Simulation summary

Within PBEsol, tetragonal lead titanate is found to have a calculated minimum direct band gap of 2.183 eV.
Within PET-OMat-S (machine-learned potential), In4YSc3N8 [P3m1, No. 156] is found to have a Voigt–Reuss–Hill shear modulus of 42.15 GPa, an aggregate Young's modulus Y (VRH) of 113.2 GPa, an elastic modulus C11 of 196.5 GPa, an elastic modulus C12 of 101.1 GPa, an elastic modulus C13 of 92.96 GPa and an elastic modulus C33 of 137.1 GPa.
Within PBE, ReMoO6 [P42_12, No. 90] is found to have a cell volume per atom of 13.5 Å3/atom.
PbGe2 [P-6m2, No. 187] (on the lattice of SnGe2) was studied in PBE, where its average nearest-neighbour interatomic distance equals 2.545 Å and its average of the 4 shortest interatomic distances from the Pb site equals 2.705 Å.
Within PBE, a sheet of Bi2Te2S (+1.2% uniaxial strain along a shortest lattice vector) is found to have an E_vac − E_CBM of 4.61 eV.
Within PBEsol, a sheet of gallium(II) sulfide (+1.5% biaxial strain in its plane) is found to have an effective mass of electrons of 0.20 m_0.
Ga3PAsSb [P3m1, No. 156] (+1.5% biaxial strain in the (0001) plane, other dimensions held) was studied in LDA, where its density of states within about 0.2 eV of the Fermi energy equals 0.032 states/eV per atom, its elastic strain energy equals 5.425 meV/atom and its mean biaxial stress (tension positive) equals 2.394 GPa.
A sheet of RuFeCTe was studied in PBE, where its work function equals 4.13 eV.
In experiments on LaOF (CaF2 type, Fm-3m), the density is 6 g/cm³ (X-ray density from lattice constants, X-ray diffraction). LaOF [F-43m] was studied in PBEsol, where its ρ_calc equals 6.271 g/cm³, its average nearest-neighbour interatomic distance equals 2.464 Å, its cell length a equals 5.690 Å and its shortest La–X distance (X any atom) equals 2.464 Å.
Within rev-vdW-DF2, PbGePBr [Pmn2_1, No. 31] (+1% biaxial strain in the (010) plane) is found to have an elastic strain energy of 1.236 meV/atom and a mean biaxial stress (tension positive) of 0.762 GPa.
Within PET-OMAD-S (machine-learned potential), ordered PtGe0.25Si0.75 [Cmc2_1, No. 36] (remark: without LO-TO splitting) is found to have a highest phonon wavenumber at q = 0 (without LO–TO splitting) of 402 cm⁻¹.
Within PET-MAD-S 1.6 (machine-learned potential), tetragonal zirconia (-1.5% biaxial strain in the (001) plane) is found to have an elastic strain energy of 9.048 meV/atom and a mean biaxial stress (tension positive) of -8.732 GPa.
Within PET-MAD-S 1.6 (machine-learned potential), CuInNF [R3m, No. 160] (remark: doubtful: it includes the strain energy of another functional's geometry) is found to have a ΔE_f of -0.44 eV/atom.
Cu2InAlTe4 [I-4] (+2.4% uniaxial strain along [110], other dimensions held) was studied in PBEsol, where its effective mass of electrons equals 0.06 m_0.
PdFe2 [Immm] was studied in r²SCAN, where its density of states within about 0.2 eV of the Fermi energy equals 0.716 states/eV per atom, its mean Fermi speed equals 4.087 10⁵ m/s, its spin polarization near E_F equals -66.94 % and its maximum site-projected spin moment equals 2.994 μB.
Within revPBE+D3(BJ), In3AlGa2N6 [P31m, No. 157] (+3% uniaxial strain along [0001]) is found to have a calculated E_gap of 0.43 eV.